Simulation summary

When elpasolite VKCs2F6 is calculated with r2SCAN+U, the lithium storage capacity with a lower cutoff voltage of 1.5 V is 0 mAh/g.

We ran r2SCAN on ZrHf2 [Immm, No. 71] and found that its average volume per atom is 22.4 A^3/atom.

When Bi3NaS5 [C2/m, No. 12] is calculated with PBE, the crystal density is 5.68 g/cc and the atomisation energy per atom is 3.20 eV/atom.

We ran r2SCAN on C [Fd-3m] and found that its magnetic moment per atom is 0.00 μB per atom.

When Cu2ThO4 [I41/a] is calculated with r2SCAN, the crystal density is 8.44 g/cc and the atomisation energy per atom is 5.74 eV/atom.

When Cs2TeI6 (Fm-3m) is measured, the density is 4.83 g/cm³ (K2PtCl6 type, calculated from X-ray cell, X-ray powder diffraction). We ran r2SCAN+rVV10 on Cs2TeI6 [Fm-3m] and found that its crystal density is 4.81 g/cc, its energy above the convex hull of competing phases is -82 meV/atom and its atomisation energy per atom is 2.37 eV/atom.

We ran r2SCAN on AlZn3 [R-3m, No. 166] and found that its crystal density is 6.26 g/cc, its energy above the convex hull of competing phases is 26 meV/atom, its atomisation energy per atom is 1.98 eV/atom and its electronic DOS g(E_F) is 0.26 per eV per atom.

When LuOF [Pnma] is calculated with HSE06, the average volume per atom is 11.9 A^3/atom.